Computed values

Ba3Sc2S6 (I4/mmm) by GW (G₀W₀@r²SCAN) => calculated bandgap 2.43 eV
RbInSnCl6 (P312, trigonal) by DFT-HSE06 => calculated bandgap 3.71 eV
silver tetrachloroaluminate (I-4, tetragonal) by DFT-HSE06 => calculated bandgap 5.17 eV
C26H26BrN3O3 (P1, triclinic) by DFT-HSE06 => calculated bandgap 3.16 eV
CaPdF6 (R-3) by DFT-HSE06 => calculated bandgap 4.51 eV
KNa2ScCl6 (R3, rhombohedral) by DFT-HSE06 => calculated bandgap 5.81 eV
Ca2BiTaO6 (R-3, rhombohedral) by DFT-r2SCAN => calculated bandgap 2.74 eV
PbNiTeO6 (P-31c, trigonal) by DFT-HSE06 => calculated bandgap 2.34 eV